Simulation summary

When the point defect V_N^{0} (next to 1 In, 3 Sc and 2 Y) in ordered YSc1.5In1.5N4 (space group Cmm2, no. 35) (32 atoms/cell) is calculated with DFT-HSE06, the calculated largest spacing between adjacent energy levels near the Fermi level is 1.610 eV and the calculated gap between the highest occupied and lowest unoccupied levels is 0.000 eV.
When the point defect Sn_Al (site 1 of 2) in ordered Sc0.5Al0.5N (space group P3m1, no. 156) (1 of 8 replaced) is calculated with DFT-r2SCAN, the unit cell dimension a is 3.323 Å, the c is 10.63 Å, the average distance from the dopant site to its 4 nearest neighbors is 2.104 Å and the relative change in volume per atom is 2.562 %.
When ZnAu4LaMg2 (11-20) (space group R-3m, no. 166) (6.8 Å thick) is calculated with DFT-PBEsol, the E_vac − E_F is 3.95 eV.
We ran MS2 on a sheet of β-As2Te3 (space group R-3m) (2 layers) and found that its CBM depth below vacuum is 4.33 eV.
We ran WC on AlCu2Sc3 (101) (space group P4/mmm, no. 123) (12.3 Å thick) and found that its E_vac − E_F is 3.02 eV.
When the (001) surface of CrBr2 (space group P42/mnm) (3.7 Å film) is calculated with vdW-DF-cx (remark: doubtful: it includes the strain energy of another functional's geometry), the E_surf is 0.38 J/m².
When Ti2Hf5C7 (space group P-1, no. 2) is calculated with DFT-HSE06, the electronic density of states near the Fermi level (within about 0.4 eV) is 0.104 states/eV per atom.
When a sheet of SbSeO (space group C2) (4 layers) is calculated with r2SCAN+D3(BJ), the harmonic average of the effective mass of holes over crystal directions is 2.203 m0.
We ran r2SCAN+SOC on the point defect Nb_Zr (15-fold site) in IrZr3N (space group Cmcm, no. 63) (1 of 18 replaced) and found that its electronic density of states near the Fermi level (within about 0.4 eV) is 0.532 states/eV per atom.
When Cr3Ti3Si2 (space group R32, no. 155) is calculated with MS1, the electronic density of states near the Fermi level (within about 0.4 eV) is 1.054 states/eV per atom.
When the point defect Ta_Pb in rock salt PbS (1 of 16 replaced) is calculated with r2SCAN-L (remark: doubtful: it includes the strain energy of another functional's geometry), the ΔE_sub is 1.99 eV.
We ran DFT-HSE06 on AlGa5Mg6 (001) (space group Immm, no. 71) (6.4 Å thick) (remark: doubtful: it includes the strain energy of another functional's geometry) and found that its E_surf is 0.71 J/m².
When the (001) surface of KAuS3 (space group C2/c) (6.9 Å film) is calculated with DFT-HSE06, the E_surf is 0.06 J/m².
When a (001) film of MgLa3Al (about 11 Å thick ({110} on the underlying tetragonal axes)) is calculated with OFR2, the E_vac − E_F is 3.21 eV.
When CdNi4Yb (space group F-43m, no. 216) is calculated with r2SCAN-L (remark: doubtful), the near-E_F spin polarization is -19.90 %.
When the point defect Pb_In in InNbTa (space group I4mm, no. 107) (1 of 9 replaced) is calculated with DFT-PBEsol, the electronic density of states near the Fermi level (within about 0.4 eV) is 0.758 states/eV per atom.
We ran DFT-r2SCAN on the (100) surface of Sr2GaSbP (space group P21/m) (20.9 Å film) (remark: doubtful: the cells may differ in a second way, such as a distortion that only some of them made, so their differences needn't come from the stated change) and found that its E_vac − E_F is 3.07 eV.
We ran B3PW91 on ordered PtSe0.125S0.875 (space group P1, no. 1) and found that its calculated energy gap is 1.49 eV.
We ran AM05 on Sc2Co6B (space group Fm-3m) and found that its electronic density of states near the Fermi level (within about 0.4 eV) is 1.342 states/eV per atom.
We ran DFT-r2SCAN on Al7Mg4Ge (space group C2, no. 5) (close dopant pair) and found that its unit cell dimension a is 5.933 Å, its unit-cell edge length b is 24.64 Å, its c is 5.894 Å and its minimum distance between the two germanium atoms is 2.966 Å.
We ran DFT (LDA) on NiCoSi4 (100) (space group Pmmn, no. 59) (7.5 Å thick) and found that its E_vac − E_F is 5.18 eV.
We ran DFT-PBEsol on Y3Se2S2 (001) (space group C2/m, no. 12) (13.6 Å thick) and found that its electronic density of states near the Fermi level (within about 0.2 eV) is 0.257 states/eV per atom.
When the point defect V_Mn^{0} (site 3 of 5) in quadruple perovskite Mn7BiO12 (space group Cm, no. 8) (40 atoms/cell) is calculated with DFT-HSE06, the total spin moment per cell is 49 μ_B and the maximum local spin moment is 3.654 μ_B.
We ran DFT-HSE06 on the point defect V_Cr^{0} in TaCrCa2O6 (space group C2/m, no. 12) (40-atom supercell, elemental reference states) (remark: not the ground state; doubtful: it includes the strain energy of another functional's geometry) and found that its E_f is 10.42 eV.